{"formula": "BaCuSnSb", "sg": "Cmcm", "xc": "r2SCAN+rVV10", "compression modulus [GPa]": 54}
{"formula": "Li8SiO6", "sg": "P63cm, no. 185", "xc": "r2SCAN", "compression modulus [GPa]": 85}
{"formula": "Zn2Cu4Sr3", "sg": "C2/m, no. 12", "xc": "r2SCAN", "compression modulus [GPa]": 44}
{"formula": "AlSc3Ge2", "sg": "Immm, no. 71", "xc": "r2SCAN", "compression modulus [GPa]": 93}